{"compound": "clean Si(111)-2×2 with adatoms", "system": "band of the Si-H stretch of SiH bonded to four Si (one mode per cell) at the reacting site after the step SnH4(g) → SnH3* + H* (at an adatom and the nearest rest atom (bare Si and bare Si)), 1.5 nm² cell", "method": "PBEsol", "remark": "the product may have lower forms", "harmonic frequency [cm⁻¹]": 2050}